Calculated properties

| compound | symmetry | case | functional | result |
|---|---|---|---|---|
| hexagonal boron nitride | - | B_{N}–O_{N} pair, at the measured lattice, charge 0, spin 1/2, about C1 symmetry | PBEsol on HSE06 geometries | net spin magnetization summed over all B sites 0.81 electrons; net spin magnetization summed over all N sites 0.18 electrons; net spin magnetization summed over all O sites 0.01 electrons |
| IGZO (InGaZnO4) | No. 10 | Li_{Zn}–Li_{Zn} pair, with its cations ordered, net spin 0 μB at charge 0 and 1 μB at charge -1, in a metastable form at charge -1 | HSE06 | (0/−) thermodynamic transition level above the valence band edge 0.90 eV; (0/−) thermodynamic transition level below the conduction band edge 2.12 eV |